First-principles data

## product complex of the gas-phase reaction Mo(N(CH3)2)4 + Si(OH)(NH2)3 → Mo(OSi(NH2)3)(N(CH3)2)3 + HN(CH3)2, singlet; second reactant: a molecular model of a silanol on nitride; surface modeled: silicon nitride
ωB97X-D3(BJ) results
remark: spin-contaminated
Mo–N distance (bond broken in the reaction): 2.39 Å
Mo–N Mayer BO (bond cleaved in the reaction): 0.32
H–O distance (bond broken in the reaction): 2.13 Å
H–O Mayer BO (bond cleaved in the reaction): 0.02
molybdenum–oxygen distance for the bond that the reaction forms: 2.12 Å
Mayer bond order for the molybdenum–oxygen bond established in the course of the reaction: 0.58